formula  symmetry  case  theory  mean distance from the doped site to its 4 nearest neighbours [Å]  change in volume per atom [%]
zinc-blende SiGe  F-43m  O substituting for Ge, 1 in 16  PBE  2.378  -3.075